First-principles data

With DFT (LDA), we obtain for hcp yttrium [P6₃/mmc, #194] ([11-20] axis strained uniaxially by -0.75%) a lowest optical phonon frequency at Γ (imaginary shown as negative) of 84.99 cm^-1. With DFT-PBEsol, we obtain for trigonal SnGe₃ [P-3m1, #164] ((0001) in-plane biaxial strain of +0.8%) a lowest optical phonon frequency at Γ (imaginary shown as negative) of 36.11 cm^-1. With SevenNet-l3i5 (machine-learned potential), we obtain for tetragonal BaPbNb₂O₆ [P4/mmm, #123] a lowest optical phonon frequency at Γ (imaginary shown as negative) of 23.23 cm^-1. Calculations on NiCuIn2 [P2/m] with DFT (LDA) yield a lowest optical phonon frequency at Γ (imaginary shown as negative) of 53.65 cm^-1. With PET-OMat-S (machine-learned potential), we obtain for hexagonal NaLiBa₂Bi₂ [P-62m, #189] a lowest optical phonon frequency at Γ (imaginary shown as negative) of 42.87 cm^-1. Calculations on trigonal ZrTiS₂Se₂ [P3m1, #156] with optB88-vdW yield a lowest optical phonon frequency at Γ (imaginary shown as negative) of -48.81 cm^-1. Calculations on Ga7BAs8 [Pm] with GFN1-xTB (tight binding) yield a lowest optical phonon frequency at Γ (imaginary shown as negative) of 44.55 cm^-1. With DFT-PBEsol, we obtain for trigonal Al₃AsP₂ [P3m1, #156] a lowest optical phonon frequency at Γ (imaginary shown as negative) of 74.98 cm^-1, an ε_∞ (isotropic average) of 8.709, a n_avg (long-wavelength limit, mean over directions) of 2.951 and a birefringence Δn (n_e − n_o) of -0.003. With optB88-vdW, we obtain for tetragonal Zn₃SSe₂ [I-4m2, #119] a lowest optical phonon frequency at Γ (imaginary shown as negative) of 50.54 cm^-1. Calculations on orthorhombic SrHf₇ [Pmm2, #25] with SevenNet-0 (machine-learned potential) (remark: doubtful: it relaxed to a cell whose proportions differ from the given one's by over 8%) yield a lowest optical phonon frequency at Γ (imaginary shown as negative) of 33.92 cm^-1. With PET-OMat-S (machine-learned potential), we obtain for hcp copper [P6₃/mmc, #194] a lowest optical phonon frequency at Γ (imaginary shown as negative) of 101.6 cm^-1. With DFT-PBEsol, we obtain for 15R-zinc sulphide (at 6 gigapascals) a lowest optical phonon frequency at Γ (imaginary shown as negative) of 45.07 cm^-1, an ε_∞ (isotropic average) of 6.075, a n_avg (long-wavelength limit, mean over directions) of 2.465 and a birefringence Δn (n_e − n_o) of 0.014. In the lab, ZnS (cubic, F-43m) at ambient pressure shows a refractive index of 2.36 (polycrystal, at 600 nm, CVD, hot isostatically pressed, multispectral grade). In the lab, ZnS (phase not stated) at ambient pressure shows an electronic permittivity of 5.07 (300 K). In the lab, ZnS (wurtzite, P63mc) at ambient pressure shows a size of the birefringence of 0.02. Calculations on trigonal Pb₂Zn₂SeSTe₂ [P3m1, #156] with DFT-PBE yield a lowest optical phonon frequency at Γ (imaginary shown as negative) of -50.32 cm^-1. With DFT-r2SCAN, we obtain for cubic SiGe₇ [P-43m, #215] a lowest optical phonon frequency at Γ (imaginary shown as negative) of 82.76 cm^-1. With DFT-PBE, we obtain for cubic lanthanum trihydride ([110] axis strained uniaxially by -0.5%) (remark: doubtful) a lowest optical phonon frequency at Γ (imaginary shown as negative) of 251.1 cm^-1. Calculations on Sc2GaN3 [P-3m1] (+1% biaxial strain in the (0001) plane) with DFT-PBEsol yield a lowest optical phonon frequency at Γ (imaginary shown as negative) of 114.3 cm^-1, an ε_∞ (isotropic average) of 9.731 and a n_avg (long-wavelength limit, mean over directions) of 3.119. Calculations on CuPt-ordered InGaAs2 [R3m] (-1% biaxial strain in the (0001) plane) with DFT-PBE yield a lowest optical phonon frequency at Γ (imaginary shown as negative) of 47.81 cm^-1. Calculations on a two-dimensional structure of germanium disulfide (GeS₂) (under an in-plane biaxial strain of +1.6%) with SCAN (remark: doubtful: the result may have an error that comes from the set-up or the analysis) yield a lowest optical phonon frequency at Γ (imaginary shown as negative) of 181.9 cm^-1. Calculations on rhombohedral PbTiBr₆ [R3, #146] with PBE+D3(BJ) yield a lowest optical phonon frequency at Γ (imaginary shown as negative) of 26.87 cm^-1, an ε_∞ (isotropic average) of 5.837 and a n_avg (long-wavelength limit, mean over directions) of 2.416. With DFT-PBE, we obtain for monoclinic GeSiN₂O [Cm, #8] ((001) in-plane biaxial strain of -1%) a lowest optical phonon frequency at Γ (imaginary shown as negative) of 208.5 cm^-1. With PET-OMat-S (machine-learned potential), we obtain for rhombohedral In₂Ga₃As₃P₂ [R3m, #160] a lowest optical phonon frequency at Γ (imaginary shown as negative) of 39.62 cm^-1. With PET-OMAD-S (machine-learned potential), we obtain for hexagonal Ir₂GaPb [P-6m2, #187] a lowest optical phonon frequency at Γ (imaginary shown as negative) of 102.1 cm^-1. With MACE-MPA-0 (machine-learned potential), we obtain for ScBN2 [R3m] a lowest optical phonon frequency at Γ (imaginary shown as negative) of 151.9 cm^-1. Calculations on trigonal CdZn₂S₃ [P3m1, #156] with DFT-PBE yield a lowest optical phonon frequency at Γ (imaginary shown as negative) of 47.57 cm^-1, an ε_∞ (isotropic average) of 6.088 and a n_avg (long-wavelength limit, mean over directions) of 2.467. Calculations on rhombohedral GeSn₄C₅ [R3m, #160] with PET-OMAD-S (machine-learned potential) yield a lowest optical phonon frequency at Γ (imaginary shown as negative) of 15.89 cm^-1. Calculations on trigonal RhAuSn₂ [P-3m1, #164] with PET-OMat-S (machine-learned potential) yield a lowest optical phonon frequency at Γ (imaginary shown as negative) of 74.90 cm^-1. With PET-OMat-S+D3(BJ) (machine-learned potential), we obtain for rhombohedral SrMgSe₂ [R-3m, #166] a lowest optical phonon frequency at Γ (imaginary shown as negative) of 118.9 cm^-1. Calculations on trigonal Li₃Cu₃PAs [P3m1, #156] with PET-OMat-S (machine-learned potential) yield a lowest optical phonon frequency at Γ (imaginary shown as negative) of 19.56 cm^-1. With GFN1-xTB (tight binding), we obtain for wurtzite gallium nitride [P6₃mc, #186] a lowest optical phonon frequency at Γ (imaginary shown as negative) of 97.04 cm^-1. With DFT-r2SCAN, we obtain for trigonal GaAlP₂ [P3m1, #156] ([11-20] axis strained uniaxially by -1%) a lowest optical phonon frequency at Γ (imaginary shown as negative) of 96.21 cm^-1, an ε_∞ (isotropic average) of 8.306 and a n_avg (long-wavelength limit, mean over directions) of 2.882. With PBE+D3(BJ), we obtain for trigonal MgCdSTe [P3m1, #156] (under biaxial strain of +3% in the (0001) plane, other dimensions fixed) a lowest optical phonon frequency at Γ (imaginary shown as negative) of 39.97 cm^-1. With DFT-PBE, we obtain for hexagonal Mg₂ZnO₃ [P-6m2, #187] ([1-100] axis strained uniaxially by -1.2%) a lowest optical phonon frequency at Γ (imaginary shown as negative) of 101.9 cm^-1, an ε_∞ (isotropic average) of 3.544 and a n_avg (long-wavelength limit, mean over directions) of 1.883.